With MACE-MPA-0 (machine-learned potential), we obtain for Sr2LaTaP4 [C2/m, no. 12] a frequency of the lowest Γ-point optical mode (negative values denote imaginary frequencies) of -61.72 1/cm.

Calculations on naquite (FeSi) (+0.8% isotropic strain within the (001) plane) with DFT-r2SCAN yield a frequency of the lowest Γ-point optical mode (negative values denote imaginary frequencies) of 226.5 1/cm.

With PET-OMat-S (machine-learned potential), we obtain for Fe7CoMnNi5 [P4mm, no. 99] a frequency of the lowest Γ-point optical mode (negative values denote imaginary frequencies) of 48.11 1/cm.

Calculations on t-HfO2 (+3% strain along the [100] axis, no transverse cell relaxation) with DFT-PBE yield a frequency of the lowest Γ-point optical mode (negative values denote imaginary frequencies) of -102.1 1/cm.

Calculations on ScTaC2 [R-3m, no. 166] (+0.8% isotropic strain within the (0001) plane) with DFT-PBEsol yield a frequency of the lowest Γ-point optical mode (negative values denote imaginary frequencies) of 189.0 1/cm.

With optB88-vdW, we obtain for wurtzite MgTe [P63mc, no. 186] (under biaxial strain of +1.5% in the (0001) plane, other dimensions fixed) a frequency of the lowest Γ-point optical mode (negative values denote imaginary frequencies) of 43.68 1/cm.

With DFT-PBE, we obtain for HfZr [R-3m] a frequency of the lowest Γ-point optical mode (negative values denote imaginary frequencies) of 63.73 1/cm.

With EAM (force field), we obtain for TiMoCo6 [P-6m2, no. 187] a frequency of the lowest Γ-point optical mode (negative values denote imaginary frequencies) of 67.98 1/cm.

Calculations on Sr2YRuO6 [R-3, no. 148] with MACE-MPA-0 (machine-learned potential) yield a frequency of the lowest Γ-point optical mode (negative values denote imaginary frequencies) of 38.77 1/cm.

With MACE-MPA-0 (machine-learned potential), we obtain for NbWFe2Ga4Ge4 [I-42m] (remark: not the ground state) a frequency of the lowest Γ-point optical mode (negative values denote imaginary frequencies) of -40.14 1/cm.

Calculations on PdIr3GeSi [Pmma] with MACE-MPA-0 (machine-learned potential) yield a frequency of the lowest Γ-point optical mode (negative values denote imaginary frequencies) of -90.97 1/cm.

With DFT-PBEsol, we obtain for HfSi2 [Immm, no. 71] a frequency of the lowest Γ-point optical mode (negative values denote imaginary frequencies) of 168.7 1/cm.

With DFT-PBE, we obtain for alpha-MoSi2 [I4/mmm, no. 139] (-0.75% isotropic strain within the (110) plane) a frequency of the lowest Γ-point optical mode (negative values denote imaginary frequencies) of 264.2 1/cm.

With PET-OMat-S (machine-learned potential), we obtain for CoPtAl [P3m1, no. 156] a frequency of the lowest Γ-point optical mode (negative values denote imaginary frequencies) of 88.08 1/cm.

Calculations on orthorhombic Ca2Si [Pnma, no. 62] (uniaxially strained by -2% along [010]) with DFT-r2SCAN yield a frequency of the lowest Γ-point optical mode (negative values denote imaginary frequencies) of 94.15 1/cm.

Calculations on PbSi4Ge5 [I-4m2, no. 119] with PET-OMAD-S (machine-learned potential) yield a frequency of the lowest Γ-point optical mode (negative values denote imaginary frequencies) of 22.80 1/cm.